{"formula": "rhombohedral Co3 Pt1 Si4", "sg": "R3", "xc": "DFT-PBE", "electronic density of states near the Fermi level (within about 0.2 eV) [states/eV per atom]": 0.431}